Computed values

Rb₂US₄ in I4/mmm, #139 / r²SCAN+rVV10 / energy of formation: -1.48 eV/atom
Mg8PdSn2 in Immm / DFT-r2SCAN / energy of formation: -0.23 eV/atom
Cs2PaPu2Se6 in C2/m / r²SCAN+rVV10 / energy of formation: -1.78 eV/atom
Zr₂GeSb in R3̄m, #166 / DFT-r2SCAN / energy of formation: -0.81 eV/atom
Ta₃Ru₄ in Pnma, #62 / DFT-r2SCAN / energy of formation: -0.40 eV/atom
Li4MnNp3Se8 in R-3m / DFT-r2SCAN / energy of formation: -1.57 eV/atom
CH6Cl6N3Sb in P21/c / r²SCAN+rVV10 / energy of formation: -0.67 eV/atom
RbKAl2Sn2 in P4mm / DFT-r2SCAN / energy of formation: -0.22 eV/atom
Zn₂PI in I4̄2d, #122 / r²SCAN+rVV10 / energy of formation: -0.43 eV/atom
Ba2Mg3Au2 in C2/m / DFT-r2SCAN / energy of formation: -0.50 eV/atom
La₃Zr in I4/mmm, #139 / DFT-r2SCAN / energy of formation: 0.16 eV/atom
PdCuGa₆ in C2/m, #12 / DFT-r2SCAN / energy of formation: -0.15 eV/atom